Zr2TlN MAX phase by SevenNet-0 (machine-learned potential) => B0 121 GPa
Fe-Nb-Ga compound FeNb2Ga2 (space group P4/mbm) by optB88-vdW => near-Fermi-level density of states (DOS, window half-width ≈ 0.2 eV) 0.566 states/eV per atom, spin polarization near EF 14.25 %, largest local spin magnetic moment μ_spin 2.222 μ_B
Ga4Al3P3As4 (space group Imm2) by r²SCAN => average volume per atom 21.7 Å³/atom
lanthanum palladium arsenide (La2PdAs2) (space group P6_3/mmc), biaxial ε∥ = +2%, (0001) plane by r²SCAN => lattice strain Δd/d0 of the (0001) planes -1.699 %
vanadium nickel gallium carbide (V4NiGaC2) (space group P-6m2) by SevenNet-0 (machine-learned potential) => wavenumber of the lowest-lying optical phonon at the Brillouin zone centre (negative if imaginary) 65.24 cm-1
Ca-Au-Ga compound CaAuGa6 (space group P4/mmm), external pressure of 20 GPa by r²SCAN => volume strain εV -17.67 %
Mn2Ta2CSi2 (space group I4/mmm) by HSEsol => near-Fermi-level density of states (DOS, window half-width ≈ 0.2 eV) 0.209 states/eV per atom, spin polarization near EF -38.93 %, largest local spin magnetic moment μ_spin 1.611 μ_B
Fe3GaC2 (space group P63/mmc) by r²SCAN => average volume per atom 9.9 Å³/atom
CH4N2O (space group P4/nmm) by HSE06+D3(BJ) => computed bandgap energy 6.24 eV
MgPdGa (space group I4mm) by LDA (remark: doubtful: it includes the strain energy of another functional's geometry) => E_f -0.59 eV per atom
Al7P2AsSb4 (space group R3m) by PET-OMAD-S (machine-learned potential) => G_VRH 29.63 GPa, E_Hill 76.14 GPa, elastic constant C11 101.6 GPa, elastic constant C12 38.38 GPa, elastic constant C13 33.80 GPa, elastic constant C33 116.1 GPa
Rh-Co-Ni compound RhCo2Ni8 (space group C2/m), biaxial ε∥ = -2.4%, (010) plane by GGA-PBEsol => a 12.35 Å, unit cell dimension b 3.586 Å, c 5.400 Å, volumetric mass density 9.928 g/cm^3, avg. NN distance rNN 2.382 Å, shortest Ni–neighbor distance in the first coordination shell 2.362 Å
BaSrTiRuO6 (space group F-43m), +4.5% uniaxial deformation along [111], cell otherwise fixed by HSE06 => computed bandgap energy 0.00 eV
Ta-Cu-Al compound TaCu2Al5 (space group I4/mmm) by r²SCAN => near-Fermi-level density of states (DOS, window half-width ≈ 0.2 eV) 0.350 states/eV per atom, G_VRH 57.66 GPa, E_Hill 151.1 GPa, elastic constant C11 216.9 GPa, elastic constant C12 77.37 GPa, elastic constant C13 123.4 GPa
Gd-Pd-Bi compound GdPdBi (space group P4_2/mmc) by GGA-PBEsol => near-Fermi-level density of states (DOS, window half-width ≈ 0.4 eV) 2.072 states/eV per atom, spin polarization near EF -71.35 %, largest local spin magnetic moment μ_spin 6.829 μ_B, total-energy difference E − E(ordered F-43m) 362.5 meV per atom
lead metavanadate (space group P-31m) by MACE-MPA-0 (machine-learned potential) (remark: without LO-TO splitting) => highest optical phonon frequency at Γ 709 cm-1
L10 iron platinum, applied [110]–[001] shear of +3% by r2SCAN+SOC => computed bandgap energy 0.00 eV
thulium iron germanide (Tm4Fe4Ge7) (space group Fmm2) by GGA-PBE => a 5.314 Å, unit cell dimension b 19.51 Å, c 19.48 Å
silicon dioxide (space group Ia-3d), biaxial ε∥ = -0.75%, (111) plane by DD-PBE0 => computed bandgap energy 10.64 eV; vs experiment: unstrained SiO2 (amorphous, fused silica): band gap = 9.0 eV (298 K)
Ti3S2Te4 (space group P3m1) by SevenNet-l3i5 (machine-learned potential) (remark: doubtful: it includes the strain energy of another functional's geometry) => E_f -0.92 eV per atom
Sn4Pb (space group P-3m1), on the lattice of In4Pb by LDA => near-Fermi-level density of states (DOS, window half-width ≈ 0.2 eV) 0.521 states/eV per atom
ZrTiSi (space group I4/mmm) by GGA-PBEsol => E_f -0.83 eV per atom
Mn-Os compound Mn7Os (space group I4/mmm) by MS-B86bl (remark: doubtful: it includes the strain energy of another functional's geometry) => E_f 0.03 eV per atom
Pb5S2Se2Te (space group C2/m), -2.25% uniaxial strain along [010] by GGA-PBEsol => average volume per atom 27.8 Å³/atom
Nb3Co2NiSi3 (space group P3m1) by GGA-PBEsol => average volume per atom 14.9 Å³/atom
BaMgAg5P2 (space group P4/mmm) by MACE-MPA-0 (machine-learned potential) => E_f -0.31 eV per atom
Mg-Ir-Cu-Zn compound MgIrCuZn (space group Pmmm) by r²SCAN => volumetric mass density 10.41 g/cm^3, avg. NN distance rNN 2.644 Å, a 3.617 Å, unit cell dimension b 3.857 Å, c 3.951 Å, mean distance between the iridium site and the 12 closest atoms 2.694 Å
Mg5HgS4Se2 (space group P3m1), -1.5% biaxial strain in the (11-20) plane by LAK => harmonic mean of the directional hole effective masses 0.566 m_0, median optical transition energy 7.213 eV
La2NiPtO6 (space group P21/c), spins ferromagnetic by r²SCAN => E_f -2.43 eV per atom
titanium hafnium nitride (TiHfN2) (space group R-3m), external pressure of 6 GPa by PET-MAD-S 1.6 (machine-learned potential) => average volume per atom 10.4 Å³/atom
Mn2Li3Au3 (space group Pmmm) by LDA (remark: not the ground state; doubtful: it includes the strain energy of another functional's geometry) => E_f -0.05 eV per atom
Ru-Ni-Cu compound RuNi6Cu (space group P4/mmm) by OFR2 => magnetic moment per atom 0.37 μ_B/atom